DFT results

crystal  system  method  remark  shortest bond length N-Si [Å]  longest bond length N-Si [Å]  bond length N-Si (to the adsorbate) [Å]
clean (0001) surface of β-Si<sub>3</sub>N<sub>4</sub>  surface N atom (bonded to 2 Si, and to Si of the adsorbate; 0.2 Å below the adsorbate-free surface's top heavy atom) beside intact adsorbed SiCl4, 0.67 nm⁻² coverage  r2SCAN+rVV10  the surface is metastable, as it has a lower form; at best metastable, as a reacted form is lower  1.72  1.77  1.72